Simulation summary

NiAs-type nickel bismuthide was studied in r2SCAN, where its real part of the dielectric constant at a wavelength of 633 nm equals -7.2 and its imaginary permittivity ε″ at 633 nm equals 16.
C₁₁H₁₅N₅OS₂ [No. 2] was studied in r2SCAN+rVV10 shifted to the HSE06 gap, where its energy at which direct absorption first reaches 1 per micrometre equals 4.53 eV, its computed optical absorption onset relative to Eg equals 0.01 eV, its energy at which direct absorption first reaches 10 per micrometre equals 4.53 eV, its absorption coefficient at 589 nm from direct transitions equals 0.00 per μm and its limiting efficiency of a 0.5-micrometre-thick solar cell based on the direct absorption spectrum equals 0.0 %.
Within r2SCAN, SrIr₃Si₇ [No. 167] is found to have a real part of the dielectric constant at a wavelength of 633 nm of 16 and an imaginary permittivity ε″ at 633 nm of 14.
CrVSe₄ [No. 187] was studied in r2SCAN+rVV10, where its computed Eg^dir equals 0.56 eV.
Within r2SCAN, Ta₂GaSb₃ [No. 115] is found to have a ρλ along the worst axis of 66.8 ×10⁻¹⁶ Ω m².
Within r2SCAN, PdPt₇ [No. 225] is found to have an atomic volume of 15 Å³/atom.
Within HSE06, Cs2RbPdF6 [I4/mmm] is found to have a magnitude of the largest Pd magnetic moment within atomic spheres of 0.61 Bohr magnetons and a magnitude of the largest F magnetic moment within atomic spheres of 0.12 Bohr magnetons.
Mg₂CuIn₈ [No. 123] was studied in r2SCAN, where its orbital-resolved DOS at EF for Cu 3d (eV⁻¹ per Cu atom) equals 0.10, its orbital-resolved DOS at EF for In 5s (eV⁻¹ per In atom) equals 0.13 and its orbital-resolved DOS at EF for In 5p (eV⁻¹ per In atom) equals 0.33.